Relaxed structures from a DFT study of a (101) superlattice of rutile TiO2 and SiO2; 3 and 1 cation planes in turn, stress-free

They can include metastable forms, forms that only their symmetry keeps from distorting, and reference structures, such as a clean host or a free molecule. Many lattices were held, and may come from another functional. Learned potentials proposed many of the starting structures, and made any amorphous part.

A crystal, started in the rutile structure (32 O, 4 Si and 12 Ti atoms), loosely relaxed in PBEsol with the lattice free:
48
Lattice="0.0158 4.4977 0.0117 9.0612 0.0467 5.7467 9.1246 0.0164 -5.8446" pbc="T T T"
O 8.183 0.948 -4.433
O 9.989 3.67 -4.424
O 5.864 1.41 -3.027
O 7.641 3.204 -3.015
Ti 9.033 4.485 -3.001
O 10.501 1.385 -2.935
O 12.303 3.148 -2.855
Ti 13.875 0.041 -2.793
Ti 4.438 4.474 -2.816
O 14.768 3.542 -1.664
Ti 11.332 2.238 -1.555
Ti 6.812 2.259 -1.569
O 3.611 0.917 -1.498
O 8.209 0.938 -1.495
O 5.405 3.632 -1.495
O 9.979 3.635 -1.491
O 12.808 0.797 -1.262
O 15.189 1.507 -0.304
O 16.844 3.183 -0.273
Ti 9.146 0.043 -0.051
Ti 18.043 0.109 -0.135
O 3.135 3.182 -0.053
O 7.714 3.174 -0.067
O 1.366 1.416 -0.006
O 5.949 1.389 -0.034
Ti 4.542 0.072 0.085
O 10.449 1.471 0.084
O 12.072 3.203 0.101
Si 13.105 4.501 0.185
O 14.33 3.827 1.114
Ti 15.664 2.318 1.187
O 12.559 1.033 1.368
Ti 2.341 2.326 1.42
Ti 6.926 2.293 1.386
Si 11.226 2.307 1.437
O 8.234 0.838 1.503
O 3.669 0.935 1.467
O 5.453 3.632 1.454
O 9.952 3.623 1.507
O 10.397 1.4 2.741
O 12.151 3.134 2.707
Si 9.065 0.04 2.818
O 6.037 1.447 2.939
O 7.792 3.205 2.894
O 8.221 0.997 4.139
Si 6.938 2.308 4.219
O 9.933 3.779 4.151
Ti 11.169 2.318 4.268

A crystal, started in the rutile structure (Ti3SiO8), relaxed in PBEsol with the lattice free:
{"group": "P2_1/c", "cell": {"a": 9.803, "b": 4.487, "c": 5.317, "beta": 95.39}, "sites": [["O", "4e", 0.0658, 0.7066, 0.2381], ["O", "4e", 0.1587, 0.1769, 0.0269], ["O", "4e", 0.3224, 0.6966, 0.9717], ["O", "4e", 0.4182, 0.1954, 0.772], ["Si", "2a", 0, 0, 0], ["Ti", "2d", 0.5, 0, 0.5], ["Ti", "4e", 0.2388, 0.5009, 0.2225]]}

A crystal, started in the rutile structure (Ti3SiO8), relaxed in r2SCAN+rVV10 with the lattice free:
{"group": "P2_1/c", "cell": {"a": 9.807, "b": 4.479, "c": 5.31, "beta": 95.63}, "sites": [["O", "4e", 0.0652, 0.7072, 0.2384], ["O", "4e", 0.1581, 0.176, 0.0282], ["O", "4e", 0.3216, 0.6958, 0.9719], ["O", "4e", 0.4184, 0.195, 0.7727], ["Si", "2a", 0, 0, 0], ["Ti", "2d", 0.5, 0, 0.5], ["Ti", "4e", 0.2383, 0.5015, 0.2254]]}

A crystal, started in the rutile structure (Ti3SiO8), relaxed in LDA with the lattice free:
{"group": "P2_1/c", "cell": {"a": 9.74, "b": 4.447, "c": 5.272, "beta": 95.49}, "sites": [["O", "4e", 0.0656, 0.7076, 0.2371], ["O", "4e", 0.1592, 0.1772, 0.0266], ["O", "4e", 0.3227, 0.6978, 0.9714], ["O", "4e", 0.4181, 0.1959, 0.772], ["Si", "2a", 0, 0, 0], ["Ti", "2d", 0.5, 0, 0.5], ["Ti", "4e", 0.2391, 0.5013, 0.2233]]}
